First-principles data

With DFT (r2SCAN), we obtain for ZnN2 in C2/m (on the lattice of HgN2) (remark: doubtful) a mean Zn-site bond distance (CN = 10) of 3.571 Å.